Simulation summary

When rhombohedral TiTaAuC in R3m, no. 160 is calculated with r2SCAN+rVV10, the density of states N(E) averaged over approximately EF ± 0.2 eV is 0.309 states/eV per atom, the average electron speed at the Fermi level is 3.032 10⁵ m/s, the direction-averaged ωp is 2.440 eV, the bare in-plane plasma frequency ωp,ab is 2.753 eV, the Drude plasma energy ħω_p along the c axis is 1.647 eV and the mean ρ0 × λ over crystal directions is 30.86 10⁻¹⁶ Ω m².

We ran r2SCAN+rVV10 on orthorhombic Ba₂Cu₃P in Pmm2, no. 25 (using the Ba₂Pd₃P cell parameters) and found that its density of states N(E) averaged over approximately EF ± 0.2 eV is 0.421 states/eV per atom.

When trigonal LiAgCu in P3m1, no. 156 is calculated with rMS-RPBEl, the density of states N(E) averaged over approximately EF ± 0.2 eV is 0.286 states/eV per atom and the average electron speed at the Fermi level is 10.42 10⁵ m/s.

When orthorhombic Pb₂Ge₃ in Imma, no. 74 (using the Sn₂Ge₃ cell parameters) is calculated with LDA, the density of states N(E) averaged over approximately EF ± 0.2 eV is 0.133 states/eV per atom.

When HfTiAu2 in P4mm is calculated with HSE12, the density of states N(E) averaged over approximately EF ± 0.2 eV is 0.364 states/eV per atom and the average electron speed at the Fermi level is 6.066 10⁵ m/s.

We ran HLE17 on hexagonal LiCuZn₂ in P6₃/mmc, no. 194 and found that its density of states N(E) averaged over approximately EF ± 0.2 eV is 0.432 states/eV per atom.

We ran BEEF-vdW on monoclinic Au₂AgZn in Pm, no. 6 and found that its density of states N(E) averaged over approximately EF ± 0.2 eV is 0.291 states/eV per atom.

When tetragonal PtLi₂Cu₄ in I4/mmm, no. 139 (using the PtAu₂Cu₄ cell parameters) is calculated with HSE06, the density of states N(E) averaged over approximately EF ± 0.2 eV is 0.258 states/eV per atom.

When WC-type MoN in P-6m2 is calculated with HSE06, the density of states N(E) averaged over approximately EF ± 0.2 eV is 0.426 states/eV per atom and the average electron speed at the Fermi level is 8.081 10⁵ m/s.

When In3GaP2Sb2 in R3m (+2.4% biaxial strain in the (0001) plane) is calculated with r2SCAN, the density of states N(E) averaged over approximately EF ± 0.2 eV is 0.028 states/eV per atom, the energy difference ΔE with respect to the unstrained lattice is 11.79 meV/atom and the mean in-plane stress (negative in compression) is 2.625 GPa.

We ran r2SCAN-L on rhombohedral hafnium indium carbide (Hf₂InC) in R3m, no. 160 and found that its density of states N(E) averaged over approximately EF ± 0.2 eV is 0.236 states/eV per atom and its average electron speed at the Fermi level is 6.276 10⁵ m/s.

We ran HISS on tetragonal Mg₂YPd₂ in I4/mmm, no. 139 (using the Mg₂YNi₂ cell parameters) and found that its density of states N(E) averaged over approximately EF ± 0.2 eV is 0.404 states/eV per atom.